Computed values

r2SCAN gives the (0001) surface of ZnRhF6 in R-3 (ending in Zn over 3 F, from the bulk band edges) an electron affinity of 8.2 eV. r²SCAN with HSE06 band edges predicts that a vacancy on the Al sublattice (V_Al) in AgZn2AlSe4 in I-42m (at the allowed chemical potentials that minimize its formation energy) (remark: further charges may be stable) has a formation energy with Fermi level in mid gap of 1.75 eV. DD-RSH-CAM gives S vacancy in rock-salt SrS in Fm-3m (remark: further charges may be stable) a transition level above valence band (+2/+1) of 2.11 eV, a transition level below conduction band (+2/+1) of 2.16 eV, a transition level above valence band (+1/0) of 3.38 eV and a transition level below conduction band (+1/0) of 0.89 eV. HSE06 predicts that Mg on Hf's site next to Ta on Hf's site in monoclinic HfO2 in P21/c (remark: the host may rearrange around Mg_Hf–Ta_Hf(+1); the host may rearrange around Mg_Hf(+2)) has a binding energy (positive if they attract) (Fermi level at the host's own trapped hole's level) of -0.36 eV. r²SCAN with HSE06 band edges gives a native Ga interstitial (Ga_i) in CaGa2Se4 in Fddd (remark: further charges may be stable) an emission width at 300 K (electron capture at charge +3) of 0.56 eV. r2SCAN gives a single tungsten impurity atom in UAu2 in P6/mmm (remark: it replaces U; with a chemical potential of -1.07 eV for the replaced atom) a heat of solution from its element of 2.17 eV. r²SCAN with HSE06 band edges gives a vacancy on the B sublattice (V_B) in CaMgB14 in Imma (Wyck. 8h, x/a = 0, y/b = 0.14, z/c = 0.38) an emission width at 300 K (hole capture at charge 0) of 0.30 eV. r2SCAN gives the (100) face of InNbF6 in Fm-3m (F-terminated, with InNbF4 beneath) a filled surface states above valence top of 0.30 eV and a tensile surface stress averaged over directions of 0.1 N/m.